Relaxed structures from a DFT study of these cases:
- an As vacancy with added F near the interface of Al2O3 on In-terminated InAs(001)
- an As vacancy near the interface of Al2O3 on In-terminated InAs(001)

They can include metastable forms and reference structures, such as a clean host or a free molecule. Learned potentials proposed many of the starting structures, and made any amorphous part.

A periodic cell (Al62As39FH2In48O104, charge +2), relaxed in r2SCAN:
256
Lattice="12.2171 0 0 0 12.2171 0 -0.1269 -0.2775 28.9809" pbc="T T T"
O 8.174 8.026 -0.001
In 2.674 0.196 0.312
In 6.303 8.726 0.487
In 11.961 9.061 0.478
In 6.165 3.003 0.562
In 8.964 6.13 0.569
In 9.211 11.856 0.632
As 1.373 4.218 1.409
As 4.426 7.33 1.638
As 4.411 1.512 1.839
As 1.456 10.606 1.786
As 10.732 1.374 1.874
As 7.394 10.605 1.982
As 7.535 4.582 2.116
As 10.649 7.447 2.065
In 0.1 5.845 3.22
In 3.017 9.001 3.205
In 2.873 3.057 3.292
In 5.904 -0.032 3.421
In 9.172 2.97 3.36
In 9.058 9.068 3.39
In 0.017 12.112 3.432
In 5.902 6.063 3.473
As 1.506 7.493 4.81
As 1.491 1.482 4.925
As 7.566 1.452 4.869
As 4.402 4.489 4.946
As 10.717 4.485 4.882
As 7.512 7.58 4.935
As 4.446 10.543 4.88
As 10.615 10.602 4.903
In 9.11 6.023 6.346
In 12.159 9.027 6.344
In 6.044 2.989 6.388
In 12.184 2.99 6.448
In 2.977 12.122 6.409
In 9.054 12.115 6.411
In 2.986 6.085 6.479
In 6.022 9.104 6.454
As 4.526 1.444 7.936
As 10.6 1.461 7.911
As 7.557 4.548 7.929
As 10.595 7.559 7.935
As 1.447 10.577 7.92
As 1.456 4.547 8.006
As 4.556 7.566 8.029
As 7.529 10.628 8.012
In 12.117 -0.079 9.377
In 3.069 3.044 9.448
In 9.107 3.017 9.395
In 5.97 -0.08 9.529
In 12.138 6.096 9.492
In 9.029 9.029 9.492
In 3.035 9.15 9.48
In 6.08 6.027 9.571
As 1.509 1.428 10.904
As 10.623 10.624 10.947
As 7.515 1.584 10.964
As 10.542 4.562 11.024
As 1.521 7.607 10.976
As 4.53 4.503 11.126
As 4.448 10.669 11.147
As 7.546 7.564 11.173
In 0.224 3.252 12.179
In 8.777 11.942 12.207
In 0.063 9.213 12.449
In 3.007 6.133 12.594
In 2.963 0.093 12.657
In 6.03 2.943 12.682
In 9.184 6.129 12.723
In 5.877 9.02 12.698
As 10.954 7.629 13.963
As 7.468 10.708 14.031
As 1.541 4.411 14.092
As 1.149 11.008 14.083
As 7.648 4.433 14.172
As 4.587 1.391 14.33
As 4.386 7.528 14.328
F 10.291 1.062 15.137
H 8.058 7.595 15.101
In 9.106 9.071 15.204
In 2.816 9.503 15.409
In 0.102 6.011 15.527
In 3.369 3.296 15.642
In 8.875 2.623 15.652
In 5.997 11.875 15.909
In 6.273 5.778 16.109
O 10.908 9.997 16.248
In 11.787 11.918 16.16
O 7.305 1.416 16.28
O 4.633 10.08 16.349
O 4.242 5.009 16.6
O 10.778 5.5 16.672
O 1.622 6.644 16.939
O 6.432 7.709 16.918
O 1.518 -0.03 17.201
O 8.222 10.12 17.235
O 2.503 2.631 17.429
O 7.912 5.223 17.404
Al 5.022 8.664 17.367
O 1.75 9.474 17.408
Al 9.462 6.131 17.517
O 11.663 1.328 17.649
O 9.466 2.988 17.594
O 9.358 7.914 17.553
Al 3.17 5.963 17.672
Al 10.603 9.221 17.797
Al 7.643 8.561 17.94
Al 7.268 1.351 18.036
Al 1.182 1.524 17.974
O 6.057 0.059 18.125
Al 1.207 7.952 18.069
O 3.928 7.521 18.173
Al 1.967 10.959 18.363
O 8.765 0.637 18.604
O 5.971 9.514 18.614
Al 8.717 11.124 18.597
Al 8.424 3.958 18.67
O 11.8 8.313 18.719
Al 10.425 2.009 18.794
O 6.959 2.889 18.838
O 10.458 10.71 18.763
O 2.586 4.881 19.01
O 3.538 11.082 18.958
Al 2.925 3.144 19.114
Al 5.214 11.087 19.077
O 9.484 5.542 19.253
O 5.538 5.102 19.429
O 7.526 7.593 19.467
O 11.716 3.294 19.632
O 1.846 7.418 19.58
O 1.684 1.963 19.658
O 0.859 11.408 19.792
O 8.113 10.099 19.904
O 4.317 2.603 20.084
O 9.357 3.147 20.1
Al 5.86 3.54 20.092
Al 6.23 6.5 20.067
Al 11.289 11.442 20.128
O 12.09 5.951 20.158
Al 3.468 7.815 20.23
O 10.756 0.901 20.308
Al 10.795 4.693 20.261
Al 1.675 5.693 20.398
Al 11.61 7.658 20.446
Al 6.58 9.097 20.397
O 5.223 7.861 20.508
Al 8.915 6.582 20.733
O 9.875 8.06 20.821
O 5.629 10.67 20.814
Al 0.561 2.684 20.976
O 3.004 9.3 21.173
Al 1.663 -0.175 21.322
O 7.363 6.067 21.35
O 3.087 6.413 21.334
Al 9.968 2.11 21.414
Al 8.99 9.676 21.426
O 3.411 -0.049 21.549
O 1.477 4.18 21.488
O 10.647 10.471 21.474
O 5.97 1.012 21.649
Al 4.249 1.557 21.616
O 6.72 3.536 21.627
O 10.016 5.454 21.702
O 0.243 8.13 21.878
O 1.006 1.258 22.036
O 7.416 8.784 22.032
Al 4.11 10.477 21.962
O 11.336 2.776 22.296
Al 1.638 9.181 22.346
O 0.885 10.817 22.341
O 8.329 11.171 22.298
Al 6.617 11.677 22.296
O 8.765 1.663 22.549
Al 7.024 2.119 22.657
Al 7.022 5.121 22.787
Al 3.959 6.39 22.846
O 3.838 2.613 22.903
O 5.209 5.131 22.939
Al 11.48 10.74 23.038
O 4.8 7.864 23.21
O 5.401 10.829 23.197
Al 1.343 4.558 23.26
O 10.883 0.189 23.446
O -0.025 5.614 23.4
Al 8.976 0.116 23.536
Al 0.016 1.57 23.507
O 8.477 4.396 23.514
Al 10.278 5.214 23.508
Al 6.507 8.114 23.458
O 3.048 10.346 23.561
Al -0.036 7.461 23.732
O 7.127 0.5 23.826
O 1.76 8.184 23.764
Al 4.738 3.703 23.878
O 2.742 5.519 23.933
O 7.164 6.57 24.05
O 11.508 9.358 24.109
O 6.325 2.843 24.181
O 0.963 3.092 24.18
O 10.344 6.872 24.229
Al 4.277 11.273 24.438
O 4.509 0.655 25.038
O 6.564 9.044 25.027
Al 2.675 9.137 24.979
O 8.944 11.269 24.994
O 0.734 0.827 25.136
Al 8.357 3.626 25.106
O 10.123 4.113 25.195
Al 6.474 1.254 25.355
O 4.482 4.539 25.492
Al 3.314 5.913 25.62
O 0.3 7.502 25.62
Al 7.471 10.439 25.597
O 3.546 7.705 25.727
Al 1.306 2.428 25.785
Al 7.3 6.394 25.84
Al 11.99 9.278 25.846
O 4.199 10.126 25.779
O 8.18 1.992 25.859
O 1.446 10.106 25.941
Al 10.44 6.95 25.984
O 7.262 4.602 26.159
Al 5.164 8.401 26.21
O 6.44 11.723 26.263
O 11.411 10.934 26.356
Al 0.73 11.75 26.36
O 8.752 7.093 26.523
Al 4.084 1.388 26.594
O 2.777 2.422 26.615
Al 9.73 11.111 26.613
O 5.628 2.247 26.7
Al 10.927 4.021 26.749
Al 5.637 4.053 26.735
O 5.849 6.865 26.657
O 0.187 3.096 26.937
O 10.708 8.49 26.88
O 2.24 5.628 26.995
O 11.367 5.712 26.991
O 8.394 9.96 27.001
Al 0.724 6.594 27.111
Al 5.074 10.966 27.12
Al 8.735 1.784 27.568
O 4.007 -0.02 27.719
O 9.534 0.217 27.7
O 5.454 9.391 27.749
O 10.063 2.915 27.835
Al 9.106 8.561 27.78
O 0.975 0.361 27.935
H 9.114 5.017 28.101
O 4.994 4.263 28.368
O 0.93 7.604 28.468
In 11.922 2.038 28.734
O 7.567 1.607 28.822
In 3.143 5.192 28.944
O 10.048 9.789 28.934

A periodic cell (Al62As39FH2In48O104, charge +1, net moment 1 μB), relaxed in r2SCAN:
256
Lattice="12.2171 0 0 0 12.2171 0 -0.1269 -0.2775 28.9809" pbc="T T T"
In 3.28 5.449 0.02
In 2.676 0.185 0.325
In 8.962 6.131 0.534
In 6.314 8.735 0.499
In 11.939 9.053 0.479
In 6.16 2.98 0.595
In 9.211 11.858 0.618
As 1.388 4.186 1.434
As 4.455 7.313 1.635
As 1.47 10.573 1.769
As 10.739 1.336 1.895
As 4.412 1.484 1.854
As 10.654 7.409 2.049
As 7.413 10.596 1.982
As 7.566 4.568 2.092
In 0.106 5.812 3.216
In 3.033 8.97 3.186
In 2.881 3.022 3.315
In 9.187 2.951 3.353
In 9.08 9.044 3.374
In 0.046 12.066 3.426
In 5.919 12.159 3.423
In 5.936 6.04 3.464
As 7.601 1.414 4.841
As 1.54 7.444 4.773
As 1.514 1.424 4.92
As 4.443 4.449 4.919
As 10.741 4.443 4.87
As 7.552 7.546 4.916
As 4.476 10.49 4.852
As 10.654 10.554 4.882
In 9.153 5.998 6.337
In -0.011 8.969 6.311
In 6.067 2.928 6.363
In 12.175 2.907 6.431
In 3.001 6.019 6.447
In 6.068 9.071 6.431
In 3.018 12.06 6.387
In 9.115 12.094 6.38
As 4.579 1.354 7.897
As 10.631 1.393 7.933
As 1.486 4.441 7.939
As 7.61 4.471 7.862
As 10.682 7.504 7.906
As 1.476 10.528 7.883
As 4.582 7.517 7.956
As 7.607 10.593 7.956
In 3.036 2.886 9.391
In 9.129 2.979 9.408
In 3.079 9.102 9.414
In 9.179 9.063 9.429
In -0.016 12.088 9.401
In 12.159 5.935 9.45
In 6.112 5.955 9.451
In 6.089 12.108 9.494
As 1.582 7.478 10.838
As 4.563 4.373 10.932
As 7.685 7.485 10.937
As 1.482 1.403 10.951
As 7.574 1.526 10.985
As 10.651 4.405 11.015
As 4.563 10.591 11.044
As 10.675 10.646 11.001
In 0.035 8.973 12.286
In 8.986 -0.1 12.439
In 3.059 5.955 12.397
In 3.08 0.04 12.504
In 9.196 5.996 12.52
In 6.135 8.964 12.457
In 12.088 2.776 12.593
In 6.01 2.927 12.606
As 1.647 10.413 13.845
As 4.887 7.114 13.886
As 10.874 7.499 13.865
As 1.498 4.448 13.962
As 7.53 10.639 13.967
F 9.722 1.175 14.113
As 7.548 4.515 14.114
As 4.499 1.431 14.246
In 3.373 8.829 15.035
In 9.221 9.073 15.147
In 8.71 2.583 15.354
In 0.023 5.935 15.501
In 3.239 3.367 15.555
H 8.187 7.68 15.578
In 5.897 11.871 15.706
O 7.208 1.314 16.034
In 0.47 10.869 16.038
In 6.164 5.702 16.124
O 4.786 10.057 16.061
O 11.026 9.698 16.319
O 4.128 5.036 16.614
O 10.779 5.167 16.629
O 1.363 6.707 16.985
O 6.379 7.586 17.02
O 3.695 7.777 17.097
Al 5.114 8.784 17.241
O 1.267 0.085 17.348
O 2.396 2.661 17.339
O 8.373 9.843 17.302
O 8.984 2.695 17.394
O 7.955 5.257 17.548
Al 9.632 5.93 17.602
Al 3.028 6.142 17.579
O 1.531 9.742 17.597
O 9.604 7.69 17.656
Al 7.874 8.189 17.735
Al 7.239 1.35 17.799
O 11.475 1.847 17.809
Al 0.935 1.721 17.917
Al 10.629 9.138 17.93
O 5.997 0.077 17.954
Al 1.263 8.091 18.102
O 8.653 0.489 18.465
Al 8.226 3.791 18.555
O 5.767 9.632 18.604
Al 8.69 10.993 18.576
Al 1.862 11.184 18.584
Al 10.001 1.76 18.713
O 6.718 2.813 18.705
O 10.442 10.667 18.838
O 11.916 8.386 18.915
Al 2.921 3.183 18.971
O 2.586 4.922 18.959
Al 5.141 11.232 19.035
O 3.466 11.395 19.018
O 2.359 7.408 19.301
O 5.535 5.136 19.394
O 9.717 5.65 19.362
O 7.546 7.65 19.42
O 1.585 2.163 19.592
O 9.155 2.999 19.857
Al 5.791 3.546 20.041
Al 6.269 6.526 20.004
O 8.031 10.194 19.96
O 0.775 11.548 20.002
O 4.22 2.663 20.082
Al 11.18 11.507 20.212
O 10.593 0.926 20.324
O 0.098 6.143 20.261
O 5.184 7.872 20.341
Al 6.531 9.183 20.269
Al 10.983 5.002 20.433
Al 1.844 5.716 20.414
O 11.491 3.381 20.459
Al 11.605 7.806 20.585
Al 3.47 7.948 20.561
Al 8.942 6.625 20.755
O 5.545 10.775 20.799
O 9.855 8.134 20.888
Al 0.788 2.814 21.024
O 7.372 6.103 21.318
O 2.92 9.46 21.252
Al 10.055 2.385 21.37
Al 1.509 -0.033 21.535
O 3.016 6.53 21.493
Al 8.908 9.731 21.456
Al 4.196 1.668 21.646
O 6.669 3.597 21.573
O 1.66 4.251 21.558
O 10.586 10.511 21.568
O 3.269 0.104 21.659
O 5.892 1.095 21.658
O 10.04 5.554 21.798
O 0.295 8.274 21.953
O 7.331 8.814 21.967
Al 4.057 10.663 21.958
O 0.792 1.445 22.13
O 8.251 11.185 22.34
Al 6.574 11.761 22.277
O 8.73 1.685 22.351
Al 1.621 9.356 22.539
Al 7.039 2.195 22.608
O 0.807 10.955 22.558
Al 7.034 5.156 22.769
O 3.773 2.723 22.931
O 10.936 3.006 22.917
O 5.216 5.18 22.98
Al 3.969 6.426 22.958
O 4.79 7.932 23.114
Al 11.373 10.783 23.156
O 5.343 10.943 23.196
Al 1.448 4.598 23.342
O 0.082 5.641 23.365
Al 6.494 8.156 23.413
Al 8.945 0.218 23.459
O 10.812 0.247 23.517
O 8.441 4.36 23.521
Al 10.397 4.992 23.539
O 3.005 10.407 23.613
Al 12.026 1.744 23.667
O 7.125 0.597 23.794
Al -0.017 7.441 23.798
Al 4.738 3.749 23.917
O 1.773 8.235 23.851
O 2.792 5.579 24.039
O 7.163 6.618 24.017
O 6.296 2.874 24.168
O 11.466 9.353 24.178
O 1.018 3.174 24.282
O 10.43 6.745 24.277
Al 4.25 11.326 24.476
O 8.911 11.335 24.943
O 6.538 9.085 24.986
O 4.467 0.713 25.057
Al 8.344 3.652 25.134
Al 2.668 9.181 25.077
O 0.615 0.92 25.231
Al 6.463 1.307 25.335
O 10.067 4.161 25.33
O 4.487 4.549 25.547
Al 7.466 10.473 25.548
Al 3.364 5.952 25.72
O 0.345 7.511 25.676
Al 7.303 6.417 25.807
O 3.576 7.748 25.762
O 4.191 10.167 25.808
O 8.158 2.024 25.884
Al 1.291 2.483 25.878
Al 11.982 9.272 25.902
Al 10.439 6.909 26.014
O 1.426 10.15 26.005
O 7.245 4.635 26.166
Al 5.194 8.443 26.217
O 6.428 11.749 26.22
O 11.377 10.932 26.378
Al 0.674 11.791 26.402
O 8.742 7.127 26.494
Al 9.697 11.179 26.544
Al 4.081 1.417 26.635
O 5.848 6.887 26.622
O 5.629 2.266 26.711
O 2.754 2.423 26.725
Al 5.65 4.064 26.774
Al 10.883 4.05 26.869
O 10.727 8.449 26.933
O 8.415 9.976 26.936
O 0.162 3.14 27.027
O 2.268 5.651 27.062
O 11.382 5.729 27.072
Al 5.1 10.999 27.136
Al 0.739 6.606 27.169
Al 8.714 1.795 27.593
O 4.031 -0.001 27.746
O 9.52 0.233 27.687
O 5.501 9.422 27.747
Al 9.104 8.585 27.765
O 10.036 2.914 27.933
O 0.954 0.363 27.982
H 9.096 5.054 28.037
O 5.011 4.265 28.406
O 0.966 7.623 28.516
O 7.539 1.562 28.832
In 11.923 2.042 28.8
O 8.039 7.747 28.947
O 10.017 9.774 28.96

A periodic cell (Al62As39FH2In48O104, charge +2), relaxed in r2SCAN:
256
Lattice="12.2171 0 0 0 12.2171 0 -0.1269 -0.2775 28.9809" pbc="T T T"
O 8.166 8.02 0.026
In 2.671 0.216 0.325
In 11.896 9.197 0.404
In 6.18 2.972 0.542
In 6.29 8.745 0.49
In 8.973 6.133 0.609
In 9.075 12.013 0.646
As 1.346 4.248 1.394
As 4.4 7.352 1.623
As 4.4 1.541 1.842
As 1.422 10.644 1.782
As 10.71 1.42 1.899
As 10.649 7.547 2.024
As 7.374 10.623 1.989
As 7.506 4.588 2.104
In 0.091 5.918 3.184
In 2.989 9.031 3.187
In 2.846 3.098 3.281
In 5.891 -0.001 3.429
In 9.162 3.025 3.383
In 9.051 9.114 3.405
In -0.005 12.146 3.439
In 5.876 6.089 3.453
As 1.483 7.538 4.801
As 1.465 1.527 4.918
As 7.542 1.503 4.87
As 4.37 4.53 4.931
As 10.702 4.568 4.864
As 7.483 7.619 4.909
As 4.412 10.582 4.863
As 10.595 10.65 4.917
In 9.087 6.092 6.339
In 12.139 9.062 6.345
In 2.959 -0.047 6.399
In 9.041 -0.035 6.411
In 5.997 3.03 6.383
In 12.139 3.034 6.429
In 6.001 9.154 6.431
In 2.954 6.122 6.466
As 4.483 1.494 7.939
As 10.578 1.511 7.924
As 7.508 4.619 7.892
As 10.565 7.619 7.939
As 1.437 10.614 7.903
As 1.41 4.592 7.979
As 4.52 7.625 8.001
As 7.498 10.694 7.981
In 12.115 -0.059 9.374
In 2.976 3.069 9.437
In 9.036 3.087 9.361
In 5.962 -0.014 9.518
In 6.038 6.1 9.541
In 12.092 6.12 9.481
In 9.023 9.147 9.473
In 3.018 9.197 9.479
As 1.433 1.477 10.916
As 7.498 1.628 10.94
As 1.47 7.655 10.945
As 10.506 4.58 10.976
As 10.593 10.707 10.967
As 4.476 4.543 11.055
As 7.513 7.682 11.109
As 4.436 10.742 11.136
In 9.075 0.129 12.346
In 12.046 2.966 12.322
In 0.008 9.244 12.429
In 2.888 6.085 12.513
In 2.929 0.154 12.622
In 5.972 2.984 12.593
In 9.155 6.205 12.564
In 5.989 9.226 12.682
F 10.562 1.558 13.139
As 10.928 7.592 13.908
As 1.407 4.352 13.993
As 7.466 4.666 14.001
As 7.616 10.937 14.049
As 4.287 7.668 14.113
As 1.164 11.003 14.086
As 4.527 1.49 14.293
H 7.897 7.828 15.046
In 9.153 9.102 15.088
In 2.836 9.546 15.442
In 0.03 5.938 15.496
In 3.236 3.36 15.6
In 5.875 6.068 15.619
In 6.025 -0.121 15.837
In 8.51 3.373 15.95
O 10.992 9.809 16.248
O 7.319 1.647 16.316
O 4.652 10.057 16.333
In 12.083 11.574 16.39
O 4.083 5.114 16.485
O 10.632 5.216 16.455
O 1.5 6.662 16.934
O 6.367 7.623 16.919
O 1.728 -0.054 17.308
O 2.529 2.644 17.435
O 7.975 4.941 17.377
Al 5.035 8.692 17.404
O 1.653 9.51 17.438
O 8.555 9.894 17.399
Al 9.472 5.916 17.49
O 9.351 7.657 17.452
O 11.752 1.19 17.648
Al 3.073 6.014 17.648
O 9.513 2.899 17.71
Al 10.419 9.134 17.784
Al 7.687 8.368 17.862
Al 7.37 1.343 18.044
Al 1.258 1.501 17.999
O 6.144 0.044 18.066
O 3.876 7.561 18.148
Al 1.09 7.969 18.067
Al 2.087 10.9 18.466
O 8.835 0.566 18.605
O 6.134 9.497 18.559
O 11.68 8.238 18.716
Al 8.834 11.066 18.696
Al 10.517 1.901 18.806
Al 8.491 3.854 18.839
O 10.586 10.679 18.763
O 7.032 2.799 18.974
O 2.584 4.893 18.996
O 3.69 10.851 18.955
Al 2.969 3.16 19.12
Al 5.356 11.051 19.053
O 9.507 5.459 19.274
O 5.551 5.05 19.455
O 7.577 7.539 19.458
O 11.757 3.227 19.629
O 1.809 7.422 19.551
O 1.747 1.958 19.675
O 0.959 11.374 19.844
O 8.178 10.123 20.009
O 4.349 2.573 20.092
Al 5.888 3.504 20.134
Al 6.239 6.466 20.051
O 9.424 3.107 20.234
O 12.087 5.897 20.174
Al 3.469 7.819 20.173
Al 11.379 11.37 20.161
O 10.818 0.828 20.337
Al 10.812 4.605 20.323
Al 1.675 5.689 20.395
O 5.246 7.861 20.424
Al 6.658 9.065 20.379
Al 11.598 7.61 20.451
Al 8.93 6.538 20.744
O 5.703 10.635 20.802
O 9.878 8.019 20.865
Al 0.618 2.657 20.99
O 3.012 9.277 21.162
O 7.367 6.034 21.345
O 3.098 6.421 21.297
Al 1.717 -0.2 21.39
O 3.468 -0.087 21.523
Al 10.026 2.007 21.483
O 1.497 4.176 21.497
Al 9.029 9.635 21.508
O 10.685 10.434 21.497
Al 4.301 1.52 21.618
O 6.027 0.975 21.678
O 6.739 3.508 21.675
O 10.024 5.423 21.726
O 0.259 8.101 21.866
Al 4.164 10.427 21.936
O 7.436 8.737 22.037
O 1.07 1.246 22.07
O 11.392 2.742 22.307
Al 1.653 9.154 22.34
Al 6.684 11.64 22.336
O 0.904 10.797 22.37
O 8.387 11.099 22.433
O 8.805 1.606 22.623
Al 7.067 2.088 22.695
Al 7.019 5.103 22.793
Al 3.964 6.383 22.819
O 3.861 2.577 22.893
O 5.203 5.112 22.935
Al 11.497 10.735 23.061
O 4.813 7.86 23.15
O 5.425 10.807 23.188
Al 1.343 4.561 23.269
O -0.03 5.607 23.419
O 10.925 0.182 23.473
Al 0.068 1.56 23.536
O 8.471 4.384 23.536
Al 10.27 5.206 23.527
Al 6.51 8.109 23.463
O 3.079 10.323 23.535
Al 9.016 0.068 23.671
Al -0.046 7.463 23.724
O 1.754 8.175 23.771
O 7.153 0.453 23.882
Al 4.744 3.676 23.872
O 2.745 5.528 23.919
O 7.145 6.552 24.054
O 11.508 9.34 24.099
O 6.323 2.807 24.202
O 0.991 3.099 24.203
O 10.323 6.872 24.213
Al 4.294 11.264 24.421
O 4.5 0.646 25.04
Al 2.688 9.139 24.965
O 6.567 9.051 25.022
Al 8.361 3.619 25.127
O 9.012 11.227 25.133
O 0.771 0.835 25.156
O 10.123 4.122 25.212
Al 6.473 1.234 25.38
O 4.473 4.525 25.486
Al 3.315 5.916 25.609
O 0.253 7.506 25.617
Al 7.488 10.457 25.617
O 3.566 7.703 25.695
Al 1.317 2.441 25.817
Al 7.278 6.366 25.836
Al 11.991 9.292 25.832
O 4.203 10.125 25.767
O 8.177 1.986 25.866
O 1.46 10.11 25.91
Al 10.441 6.957 25.962
O 7.247 4.582 26.17
Al 5.171 8.405 26.209
O 6.425 11.726 26.283
O 11.442 10.926 26.387
Al 0.743 11.748 26.369
O 8.741 7.034 26.524
Al 4.075 1.374 26.6
O 2.791 2.439 26.644
O 5.627 2.226 26.729
Al 5.62 4.033 26.734
O 5.848 6.867 26.664
Al 10.926 4.038 26.768
O 10.609 8.544 26.798
Al 9.78 10.91 26.884
O 0.185 3.108 26.955
O 2.238 5.667 26.997
O 11.361 5.734 27.003
Al 0.716 6.625 27.111
O 8.246 9.902 27.071
Al 5.058 10.958 27.121
Al 8.753 1.755 27.55
O 3.989 -0.03 27.722
O 9.555 0.211 27.711
Al 9.008 8.484 27.719
O 10.049 2.917 27.83
O 5.401 9.38 27.762
O 0.98 0.377 27.94
H 9.165 5.026 28.146
O 4.997 4.253 28.37
O 0.862 7.738 28.392
In 11.893 2.019 28.731
O 10.036 9.977 28.729
O 7.601 1.535 28.841
In 3.153 5.174 28.941
